Simulation summary

(101)-oriented alpha-cristobalite SiO2 with 4.9 Q3 Si-OH surface sites per nm², band of the symmetric N-C stretch of CH3 bonded to N (3 modes per cell) at the reacting site after the step La-O-H* + Hf(NMe2)4 → La-O-Hf(NMe2)3* + HNMe2 (earlier: LaCp3 binds at O-H and loses Cp as CpH, then H2O replaces the grafted group's Cp with OH, releasing CpH (twice)), A_cell = 1.6 nm² by r²SCAN+rVV10 (remark: such values missed their lab check in r2SCAN+rVV10; other bonds also changed, which the equation doesn't show; the product may have lower forms) → intensity-weighted ⟨ν̃_harm⟩ 959 1/cm, harmonic wavenumber after deuteration (H → D) 833 1/cm